DFT-HSE06 predicts that MoP₂ [Cmc2₁, #36] has a polycrystalline shear wave velocity of 4.940 km s⁻¹ and a Debye temperature ΘD from the average sound velocity of 667.3 K.

GW (G0W0@r²SCAN) gives 2H-YCuO2 [P63/mmc] (-3% biaxial strain in the (0001) plane) a theoretical minimum direct band gap of 3.693 eV and a median ħω of optical transitions of 7.958 eV.

vdW-DF-cx predicts that La₃Au₂Si₄ [C2/m, #12] has an electronic DOS in a window of about ±0.2 eV centered on the Fermi energy of 0.467 states/eV per atom.

PET-OMat-S (machine-learned potential) predicts that Mn₃FeCo₄ [Pmmm, #47] has a V/N of 11.7 Å³ per atom.

LAK predicts that KBi₂NbO₆ [R3, #146] has an energy at which optical absorption first reaches 10 per micrometre of 3.682 eV, a 589 nm reflectivity of 16.94 %, an index of refraction at 589 nm of 2.399, an extinction coefficient at 589 nm of 0.000, an index of refraction at 193 nm of 1.872 and an extinction coefficient at 193 nm of 1.676.

DFT-PBEsol predicts that Co₂Mn₃ [C2/m, #12] (remark: not the ground state; doubtful) has a crystal density of 9.198 g/cm³, an average nearest-neighbor distance of 2.420 Å, a unit-cell edge length a of 7.660 Å, a lattice constant b of 3.450 Å, a unit-cell parameter c of 5.419 Å and a conventional unit cell angle β of 134.6 °.

GW (G0W0@r²SCAN) predicts that C5H6N2O5 [P-1] (at 2 GPa) has a theoretical minimum direct band gap of 5.053 eV.

HISS gives LiAgAl2Se4 [I-4] (on the lattice of LiAgGa2Se4) a theoretical minimum direct band gap of 3.698 eV, a Voigt–Reuss–Hill shear modulus of 20.91 GPa, a Young's modulus E in the Hill approximation of 54.82 GPa, a stiffness matrix element C11 of 67.92 GPa, a stiffness matrix element C12 of 35.45 GPa and a stiffness matrix element C13 of 41.27 GPa.